First-principles data

Formula & Symmetry & Case & Theory & Remark & E$_{vac}$ − E$_F$ [eV] & measured \\
\hline
IrLaCa$_2$ & Pnma & (100) facet, film 11.3 angstroms in thickness & DFT-HSE06 & - & 3.0 & - \\
In3Te & Pnma & (001) surface, 16.1 Å film & DFT-r2SCAN & - & 4.0 & - \\
InCu$_2$Mg & Fm$\bar{3}$m & (110) facet, film 11.1 angstroms in thickness & MS-PBEl & - & 4.1 & - \\
PtY$_2$Si & P2$_1$/m & (001) facet, film 7.3 angstroms in thickness & r2SCAN+SOC & doubtful & 2.5 & - \\
SnWS$_2$Se$_2$ & - & isolated sheet & r2SCAN+SOC & doubtful & 5.8 & - \\
La$_2$Mg & Cmcm & (001) facet, film 5.7 angstroms in thickness & SCAN+rVV10 & doubtful: the cells may differ in a second way, such as a distortion that only some of them made, so their differences needn't come from the stated change & 3.3 & - \\
alpha-B & R-3m & (10-11) surface, 12.0 Å film & DFT-r2SCAN & - & 4.7 & B (phase not stated): work function = 4.45 eV (relatively uncertain value, thermionic emission) \\
PbPtHf & - & (110)-oriented slab, ~11 Å thick, outermost Pb replaced by Sn & DFT-PBEsol & - & 4.4 & - \\
Ag2Pd3Sn & C2/m & (010) surface, 6.2 Å film & DFT-r2SCAN & - & 4.5 & - \\
Ta2AuAl & - & (110) film, about 8 Å thick, with In for the outermost Al & SG4 & - & 4.4 & - \\
AlIn$_2$ScN$_4$ & R3m & (11$\bar{2}$0) facet, film 4.7 angstroms in thickness & DFT-HSE06 & doubtful: the run may have ended in a false, metastable or unconverged electronic or spin state & 4.7 & - \\
InBi$_2$SbTe$_6$ & - & (010)-oriented slab, thickness t ≈ 10 Å (ordered-cell indices), V substitution at the outermost Sb sites & DFT-r2SCAN & - & 4.3 & - \\
Zn$_2$YGe$_2$ & Cmcm & (001) facet, film 7.9 angstroms in thickness & DFT-HSE06 & - & 4.0 & - \\
Mo$_2$VNb & Fm$\bar{3}$m & (110) facet, film 8.8 angstroms in thickness & DFT-r2SCAN & - & 4.5 & - \\
L12 SnPd$_3$ & Pm$\bar{3}$m & (311) facet, film 3.6 angstroms in thickness & DFT-HSE06 & doubtful & 4.8 & - \\
V2MoAu & - & (100) film, about 9 Å thick (on the ordered crystal's own axes) & HISS & doubtful: the cells may be in different spin or electronic states, so their differences needn't come from the stated change & 3.9 & - \\
BaCaZn & C2/m & (010) surface, 8.9 Å film & DFT (LDA) & - & 1.2 & - \\
AlRu$_4$Ti$_3$ & - & (100)-oriented slab, approximately 9 Å thick, {110} in cubic notation & DFT-HSE06 & doubtful: this k-mesh is coarse for a metal & 4.5 & - \\
Zn$_7$AuPt$_2$ & P3m1 & (11$\bar{2}$0) facet, film 4.3 angstroms in thickness & DFT-PBEsol & - & 4.4 & - \\
Au2Al & Fm-3m & (110) surface, 12.7 Å film & r2SCAN+SOC & - & 4.8 & - \\
Ga$_4$Ca & I4/mmm & (100) facet, film 8.6 angstroms in thickness & DFT-PBEsol & - & 4.0 & - \\
La2PdGa & P4/mmm & (110) surface, 7.7 Å film & DFT-r2SCAN & - & 3.0 & - \\
NiTiZr$_2$ & P4mm & (110) facet, film 6.5 angstroms in thickness & DFT (LDA) & - & 3.9 & - \\
ZnBa & - & (110)-oriented slab, ~11 Å thick, outermost Ba replaced by La & MS-PBEl & - & 3.0 & - \\
PtSSe & - & Cl substituting for Se in a sheet, 1 in 12 & DFT-HSE06 & doubtful: a missing or small moment may come from starting with too little spin, or none & 5.0 & - \\
Ba2ScO4 & I4/mmm & (100) surface, 6.2 Å film & DFT-PBEsol & - & 4.4 & - \\
Ga$_6$Y & P4/nbm & (101) facet, film 11.6 angstroms in thickness & DFT-HSE06 & - & 4.0 & - \\
FeHfGe & I4/mmm & (100) facet, film 3.7 angstroms in thickness & PBEsol+SOC & - & 4.4 & - \\
AlZn$_2$Pt$_5$ & Pbam & (100) facet, film 13.5 angstroms in thickness & DFT-r2SCAN & - & 4.9 & - \\
PtPdAgB & R3m & (11-20) surface, 9.2 Å film & r2SCAN+SOC & - & 4.6 & - \\
Co$_2$Ir$_2$Ru & P$\bar{3}$m1 & (10$\bar{1}$0) facet, film 6.9 angstroms in thickness & DFT (LDA) & - & 4.8 & - \\
Zr4RuRh & P4/mmm & (110) surface, 9.3 Å film & r2SCAN+rVV10 & - & 4.0 & - \\